We ran r2SCAN+rVV10 on NiTiTe2 (Pmna) and found that its unscreened Drude plasma frequency ħω_p is 1.82 eV, its lowest principal unscreened plasma frequency is 0.96 eV, its lowest plasmon energy is 17.83 eV, its solar absorptance of an opaque sample is 57 %, its VLT (10 nm film) is 33 % and its energy width ΔE of the hyperbolic window is 0.00 eV.
We ran DFT-r2SCAN on La6CoRh2Au (R3) and found that its 5d orbital population per La atom (occupied states) is 2.1, its band center ε_5d − EF of occupied La states is -1.82 eV, its 4f orbital population per La atom (occupied states) is 0.2, its band center ε_4f − EF of occupied La states is -1.77 eV, its 3d orbital population per Co atom (occupied states) is 8.0 and its band center ε_3d − EF of occupied Co states is -1.59 eV.
When Ti2Co2Ga (P4/mbm) is calculated with DFT-r2SCAN, the plasma frequency is 3.53 eV, the root-mean-square Fermi velocity is 2.72 ×10⁵ m/s, the product of electrical resistivity ρ and carrier mean free path λ is 12.0 ×10⁻¹⁶ Ω m², the minimum plasma energy ħω_p is 3.13 eV, the largest principal value of ωp is 4.21 eV and the resistivity–mean free path product along the best axis is 10.2 ×10⁻¹⁶ Ω m².
We ran DFT-r2SCAN on Pd14PtIn (Amm2, No. 38) and found that its 5p orbital population per In atom (occupied states) is 2.0 and its band center ε_5p − EF of occupied In states is -3.95 eV.
We ran DFT-r2SCAN on Y4Ir3Ga16 (P4/mmm) and found that its ρλ product along the least favorable axis is 78.3 ×10⁻¹⁶ Ω m².
We ran DFT-r2SCAN on Na2AgSrF8 (P-1, No. 2) and found that its formation energy is -2.5 eV/atom.
When Ra(BF4)Cl (Pmn21, No. 31) is calculated with DFT-r2SCAN, the mean Bader charge on radium atoms is 1.75 e, the mean Bader charge on boron atoms is 2.52 e, the mean Bader charge on chlorine atoms is -0.81 e and the mean Bader charge on fluorine atoms is -0.87 e.
We ran r2SCAN+U+rVV10 on InCrBr6 (C2, No. 5) and found that its paramagnetic Curie temperature θp is -5.1 K.
We ran r2SCAN + spin-orbit coupling on K2NaRhCl6 (P-3m1, No. 164) and found that its magnitude of the valence-band spin splitting is 0.00 meV, its k-linear spin-splitting coefficient of the valence band is 0.00 eV Å, its magnitude of the conduction-band spin splitting is 0.00 meV and its spin-splitting strength α in the conduction band is 0.00 eV Å.
When Sr3P4 (Fdd2, No. 43) is calculated with r2SCAN+rVV10, the energy separation between the two highest valence bands is 0.00 eV.
When Tl3SbBr6 (P42/m, No. 84) is calculated with r2SCAN shifted to the HSE06 gap + spin-orbit coupling, the zero-frequency electronic refractive index is 2.43, the ε∞ is 5.92, the 589 nm refractive index is 2.70, the optical birefringence (λ → ∞) is 0.061, the birefringence Δn at 589 nm is 0.074 and the direct absorption onset at α = 1 μm⁻¹ is 2.49 eV.
We ran r2SCAN+rVV10 on C24H34O14 (P-1, No. 2) and found that its DOS effective mass md* of the conduction band is 4.2 m_0, its electron effective density of states (Nc) at 300 K is 2.2e+20 cm⁻³, its energy difference between the first and second conduction bands is 0.06 eV, its mh is 34 m_0, its mdh* is 13 m_0 and its valence-band effective DOS at 300 K is 1.1e+21 cm⁻³.
When Pd3Ag (I4/mmm) is calculated with DFT-r2SCAN, the silver electric field gradient (Vzz) is 0.75 ×10²¹ V/m² and the EFG asymmetry parameter η at the Ag site is 0.00.
When CsUVBr6 (P312, No. 149) is calculated with r2SCAN+U+rVV10, the magnitude of the spin contribution to the uranium magnetic moment in the presence of SOC is 2.66 μ_B, the magnitude of the spin contribution to the vanadium magnetic moment in the presence of SOC is 2.60 μ_B and the total spin magnetic moment with spin-orbit coupling is 5.90 μB per formula unit.
We ran r2SCAN+rVV10 on W3MoSe4S4 (P-6m2, No. 187) and found that its formation energy is -0.8 eV/atom.
We ran r2SCAN shifted to the HSE06 gap on SrAl2H8 (C2/m, No. 12) and found that its direct absorption onset at α = 1 μm⁻¹ is 5.42 eV, its calculated energy difference ΔE (absorption onset minus band gap) is 0.79 eV, its direct absorption onset at α = 10 μm⁻¹ is 5.95 eV, its direct contribution to the absorption coefficient at 589 nm is 0.00 per μm and its ideal PCE at 0.5 μm absorber thickness (direct transitions only) is 0.0 %.